Computed values

* the aqueous oxidation of the Si-Si bond of SiH2-SiH2 in the ring SiH2(SiH2)3 (a cluster model of amorphous silicon) by HO2⁻, 3 further explicit waters, etchant at 1 mol/L, multistep oxidation: DLPNO-CCSD(T)/CBS//B3LYP-D4 plus ωB97M-V/SMD solvation (remark: this method missed its lab check) ΔG(separated reactants → product complex) at 25 °C -546.2 kJ mol⁻¹
* aqueous In(OH)2(H2O)-OIn(OH)2(H2O) + H2O2 reaction (In–O cleaved, etchant O–O bond preserved, In2O3 cluster model), plus 3 explicit H2O, etchant conc. 1 M, route beginning with attachment of the incoming group to the metal: LC-ωPBE-D3(BJ)/SMD//B3LYP-D4 (remark: this method missed its lab check; includes the metal's uptake of water; the metal may hold too few waters; forms with a further bridge, which can be much lower, were left out) ΔG(separated reactants → product complex) at 25 °C -5.1 kJ mol⁻¹
* reaction of SiH2(NH2)-NHSiH3 (H-rich nitride or polysilazane model cluster) with liquid water to break the Si–N bond, associative mechanism, in pure water, 3 extra water molecules treated explicitly: r²SCAN-D4/SMD//B3LYP-D4 (remark: this method missed its lab check) ΔG(separated reactants → product complex) at 25 °C -41.7 kJ mol⁻¹
* Si–N bond-breaking step in wet etching of silicon nitride by aqueous F⁻ (Si(NH2)-NH at one corner of a Si4(NH)6 cage cluster, H at the others), 3 added explicit waters, c(etchant) = 1 mol/L, along the associative path: ωB97M-V/C-PCM//B3LYP-D4 (remark: this method missed its lab check) ΔG(separated reactants → product complex) at 25 °C -17.7 kJ mol⁻¹